Calculated properties

Crystal  System  Functional  Remark  Result
parallel-stacked MgBr2 on top of HfSe2, halfway from AbC AbC to AbC BcA stacking  stacking sequence read from the bottom up, capital letters denote anions, lattice-matched by strain  rev-vdW-DF2  not checked against measurements; sensitive to the choice of valence shells  energy difference ΔE from the AbC AbC configuration 17.25 meV per unit cell; perpendicular distance between facing atomic planes of neighbouring layers 3.314 Å
a parallel bilayer of CdI2-type ZnBr2 on SnSe2 midway between AbC AbC and AbC BcA stacking  sites lettered from the bottom, anions in capitals, strained to a common lattice  HSE06-D3(BJ) on r2SCAN+rVV10 geometries  not checked against measurements; sensitive to the layer spacing, which this method didn't relax  energy difference ΔE from the AbC AbC configuration 20.46 meV per unit cell
1L MgCl2 on 1L ZrS2 in parallel orientation with AbC BcA registry  stacking sequence read from the bottom up, capital letters denote anions, lattice-matched by strain  HSE06-D3(BJ) on r2SCAN+rVV10 geometries  not checked against measurements; sensitive to the layer spacing, which this method didn't relax  energy difference ΔE from the AbC AbC configuration 11.34 meV per unit cell